Benchmark for Cu4SnS4 (Pnma)

Band gap
- calculated, HSE06 with spin-orbit coupling: 0.58 eV
- calculated, HSE06: 0.58 eV
- calculated, r2SCAN: 0.00 eV
- lab: 0.92 eV

Density
- calculated, r2SCAN: 5.06 g/cm³
- lab: 4.86 g/cm³
- lab: 5.05 g/cm³ (β, orthorhombic)
- lab: 4.972 g/cm³ (β, orthorhombic, 298 K, from X-rays)

Formation energy
- calculated, r2SCAN: -0.332 eV/atom
- lab: -327.7 kJ/mol, or -0.3774 eV/atom (formation enthalpy, 298 K, EMF)